Computed values

With MACE-MPA-0 (machine-learned potential), we obtain for monoclinic In2AlAs3 (No. 6) a formation energy of -0.31 eV/atom.
Calculations on tetragonal Ba2ZrSnO6 (No. 123) with vdW-DF-C09 (remark: doubtful: it includes the strain energy of another functional's geometry) yield a formation energy of -3.18 eV/atom.